First-principles data

1. CeLa2Cs3S6 (#12): r2SCAN+rVV10 Cs 5p electron count per atom (filled states) 6.0, normalized first moment of the occupied Cs 5p projected density of states about the VBM -9.56 eV, La 5d electron count per atom (filled states) 1.7, La 4f electron count per atom (filled states) 0.2, normalized first moment of the occupied La 4f projected density of states about the VBM -2.44 eV, Ce 5d electron count per atom (filled states) 1.7
2. Ga3Cu4PdSr2 (#115): r²SCAN Ga 4p electron count per atom (filled states) 2.7, mean energy of the filled gallium 4p states measured from the Fermi level -2.41 eV
3. spodiosite-type Ca2AsO4Cl: r²SCAN Cl 3p electron count per atom (filled states) 5.8, normalized first moment of the occupied Cl 3p projected density of states about the VBM -1.25 eV
4. C22H18Cr2HgO10 (#2): r2SCAN+rVV10 Cr 3d electron count per atom (filled states) 5.2, normalized first moment of the occupied Cr 3d projected density of states about the VBM -1.58 eV, Hg 5d electron count per atom (filled states) 9.9, normalized first moment of the occupied Hg 5d projected density of states about the VBM -5.82 eV, H 1s electron count per atom (filled states) 0.7, normalized first moment of the occupied H 1s projected density of states about the VBM -5.91 eV
5. CrZn2SbO6 (#11): r2SCAN+U Sb 5p electron count per atom (filled states) 1.1, normalized first moment of the occupied Sb 5p projected density of states about the VBM -5.92 eV, O 2p electron count per atom (filled states) 5.1, normalized first moment of the occupied O 2p projected density of states about the VBM -3.50 eV
6. AlIr4La2Ge3 (#115): r²SCAN La 5d electron count per atom (filled states) 2.1, mean energy of the filled lanthanum 5d states measured from the Fermi level -2.93 eV, La 4f electron count per atom (filled states) 0.2, mean energy of the filled lanthanum 4f states measured from the Fermi level -2.06 eV, Ir 5d electron count per atom (filled states) 8.1, mean energy of the filled iridium 5d states measured from the Fermi level -2.97 eV
7. Ni2CoSc4 (#166): r²SCAN Sc 3d electron count per atom (filled states) 1.9, mean energy of the filled scandium 3d states measured from the Fermi level -1.79 eV, Co 3d electron count per atom (filled states) 7.9, mean energy of the filled cobalt 3d states measured from the Fermi level -1.80 eV, Ni 3d electron count per atom (filled states) 8.8, mean energy of the filled nickel 3d states measured from the Fermi level -2.23 eV
8. ZnCe2BaN4 (#63): r²SCAN Zn 3d electron count per atom (filled states) 9.9, normalized first moment of the occupied Zn 3d projected density of states about the VBM -6.18 eV, N 2p electron count per atom (filled states) 4.1, normalized first moment of the occupied N 2p projected density of states about the VBM -1.47 eV